Simulation summary

MoTeO6 (R-3) / r²SCAN+rVV10 / static dielectric constant: 53.2